DFT results

B1 Cd2 in P-3m1, trigonal / DFT (PBEsol) / formation energy from the elements 0.27 eV atom⁻¹
N2 Sr1 Ta1 in R-3m, rhombohedral / r2SCAN+D3(BJ) / formation energy from the elements -1.29 eV atom⁻¹
Ag1 Al4 Sc1 Se8 in R3m, rhombohedral / r2SCAN meta-GGA / formation energy from the elements -1.03 eV atom⁻¹
Ti3Rh2Ag in P4/mmm / MACE-MPA-0 (machine-learned potential) / formation energy from the elements -0.48 eV atom⁻¹
InGaAl4P2Bi4 in Cm / HSE06 hybrid DFT / formation energy from the elements -0.17 eV atom⁻¹
Ag4 Bi3 Cu4 Sb1 in P-43m, cubic / MACE-MPA-0 (machine-learned potential) / formation energy from the elements 0.10 eV atom⁻¹
Hf1 Se2 Te2 Zr1 in P2/m, monoclinic / HSE06+D3(BJ) / formation energy from the elements -1.27 eV atom⁻¹
Al1 N1 Sr1 in P4/nmm, tetragonal / HSE06 hybrid DFT / formation energy from the elements -0.64 eV atom⁻¹
Cu1 Ir2 Y2 in Immm, orthorhombic / r2SCAN meta-GGA / formation energy from the elements -0.73 eV atom⁻¹
RuRh3 in I4/mmm / r2SCAN meta-GGA / formation energy from the elements 0.03 eV atom⁻¹
KCuSe in P63/mmc / HSE06 hybrid DFT / formation energy from the elements -0.84 eV atom⁻¹
Mg2 S3 Se1 Sn2 in Pmm2, orthorhombic / r2SCAN meta-GGA / formation energy from the elements -0.80 eV atom⁻¹